Simulation summary

We ran DFT-r2SCAN on BaMgIn3 (space group I-4m2) (at 1 GPa) and found that its relative change in volume ΔV/V0 is -2.309 %.